{"compound": "Ca2YZn6", "space_group": "P6/mmm", "method": "DFT (r2SCAN)", "zz component of the Ca electric-field-gradient tensor in its principal axis system [×10²¹ V/m²]": -0.60, "Ca-site field-gradient asymmetry parameter": 0.00, "Ca quadrupolar coupling constant C_Q (absolute value) [MHz]": 0.591, "highest nuclear quadrupole resonance frequency of calcium [MHz]": 0.127, "zz component of the Y electric-field-gradient tensor in its principal axis system [×10²¹ V/m²]": -3.67, "Y-site field-gradient asymmetry parameter": 0.00}
{"compound": "WCoCa2O6", "space_group": "C2/m, No. 12", "method": "r2SCAN+U", "zz component of the Ca electric-field-gradient tensor in its principal axis system [×10²¹ V/m²]": -2.70, "Ca-site field-gradient asymmetry parameter": 0.49, "Ca quadrupolar coupling constant C_Q (absolute value) [MHz]": 2.66, "highest nuclear quadrupole resonance frequency of calcium [MHz]": 0.556, "zz component of the Co electric-field-gradient tensor in its principal axis system [×10²¹ V/m²]": 10.4, "Co-site field-gradient asymmetry parameter": 0.07}